| crystal | symmetry | case | method | remark | result |
|---|---|---|---|---|---|
| Nb₃Mn₂Fe | P4/mmm | - | MACE-MPA-0 (machine-learned potential) | - | shear modulus (Hill average) 74.21 GPa; Young's modulus (Hill average) 199.2 GPa; elastic constant C11 339.2 GPa; elastic constant C12 156.2 GPa; elastic constant C13 147.5 GPa; elastic constant C33 311.4 GPa |
| TaNb₃C₂P₂ | P3m1 | - | GGA-PBEsol | without LO-TO splitting | highest zone-center phonon frequency 636 cm-1 |
| SrMgO₂ | P3₁21 | - | GGA-PBEsol | - | hole mass (harmonic mean over directions) 3.229 m_e; shear modulus (Hill average) 38.94 GPa; Young's modulus (Hill average) 102.4 GPa; elastic constant C11 154.0 GPa; elastic constant C12 78.91 GPa |
| RhSbSe | P2₁3 | P = 10 GPa | GGA-PBEsol | - | calculated smallest direct gap 1.035 eV |